Calculated properties

one oxygen atom introduced into the amorphous Ta₃₉Al₁₄N₄₇ structure, ensemble average over cells
functional: r²SCAN on a learned potential's geometries
remark: a lower path may have been missed; an unconverged hop may be higher; a learned potential made the glass
mean hop length along the easiest endless path: 1.5 Å

one oxygen atom introduced into the amorphous Hf₄₁Si₁₁N₄₈ structure, ensemble average over cells
functional: r²SCAN on a learned potential's geometries
remark: an unconverged hop may be higher; a learned potential made the glass
mean hop length along the easiest endless path: 1.6 Å

an extra B atom in amorphous WN, mean over cells
functional: r²SCAN on a learned potential's geometries
remark: one hop may have a higher saddle; an unconverged hop may be higher; a learned potential made the glass
mean hop length along the easiest endless path: 1.2 Å